Formula; Space group; Method; Result
Sr3Nb2O7; I4/mmm; r²SCAN+rVV10; "density 5.59 g/cm³; energy above competing phases 8 meV/atom; cohesive energy 6.41 eV/atom; states at Fermi level 0.21 per eV per atom"
InGaS3; P3m1; r²SCAN+rVV10; "density 4.25 g/cm³; cohesive energy 3.76 eV/atom"
Ba3SrB8S16; P222; r²SCAN; formation energy -1.12 eV/atom
ThPaAl4; F-43m; phonons alone in PBEsol, at 300 K; mean free path of electrons at 300 K 3.1 nm